We ran r2SCAN on a Ga-for-Zr substitution (Ga_{Zr}) in ferroelectric orthorhombic ZrO₂ and found that its net atomic charge of Ga from Bader analysis, defect charge state +1 is 2.02 e and its net atomic charge of Ga from Bader analysis, defect charge state -1 is 2.01 e. When a top Ga atom (originally bonded to 3 O) carrying 3 Cl and 2 CO (the surface has 3 H on its O atoms) on bare β-Ga2O3(010) (1.37 nm² cell) is calculated with r²SCAN+rVV10 (remark: a state may be metastable; the surface is metastable, as it has a lower form), the Bader charge q of the gallium atom is 1.79 e, the Q_Bader(ligands, total) is -1.75 e, the outward shift of the Ga atom is 2.25 angstrom, the shortest gallium–surface bond length is 1.85 angstrom and the N_b(Ga–surface), remaining is 1. When a Ga-for-Al substitution (Ga_{Al}) in yttrium aluminum garnet (Y₃Al₅O₁₂) (on the 24d site with 4 O neighbours at a mean 1.77 Å) is calculated with r2SCAN, the net atomic charge of Ga from Bader analysis, defect charge state 0 is 1.91 e. When a top Ga atom (originally bonded to 5 F) carrying 1 PMe3 on 5-fold site on the GaF₃(01-12) surface (2.01 nm² cell) is calculated with r²SCAN+rVV10, the Bader charge q of the gallium atom is 1.96 e, the Q_Bader(ligands, total) is 0.47 e, the outward shift of the Ga atom is 0.39 angstrom, the shortest gallium–surface bond length is 1.92 angstrom and the N_b(Ga–surface), remaining is 5. We ran r2SCAN on a Ga-for-Ge substitution (Ga_{Ge}) in tetragonal GeO₂ and found that its net atomic charge of Ga from Bader analysis, defect charge state -1 is 2.08 e. When a Ga-for-Ca substitution (Ga_{Ca}) in fluorite CaF₂ is calculated with r2SCAN (remark: this charge state isn't settled), the net atomic charge of Ga from Bader analysis, defect charge state +1 is 2.19 e, the net atomic charge of Ga from Bader analysis, defect charge state -1 is 0.91 e and the net atomic charge of Ga from Bader analysis, defect charge state -4 is -1.07 e. When a Ga-for-Zr substitution (Ga_{Zr}) in HfZrO₄ [P-1] (an ordered alloy) is calculated with r2SCAN, the net atomic charge of Ga from Bader analysis, defect charge state +1 is 1.99 e, the net atomic charge of Ga from Bader analysis, defect charge state -1 is 2.01 e, the net atomic charge of Ga from Bader analysis, defect charge state -2 is 1.47 e and the net atomic charge of Ga from Bader analysis, defect charge state -3 is 0.93 e. We ran r2SCAN on a Ga-for-Al substitution (Ga_{Al}) in MgAl₂O₄ spinel and found that its net atomic charge of Ga from Bader analysis, defect charge state 0 is 1.99 e and its net atomic charge of Ga from Bader analysis, defect charge state -2 is 0.72 e. We ran r²SCAN+rVV10 on a Ga-for-Mo substitution (Ga_{Mo}) in 2H-MoSe₂ [P6₃/mmc] (remark: this charge state isn't settled) and found that its net atomic charge of Ga from Bader analysis, defect charge state 0 is 1.06 e.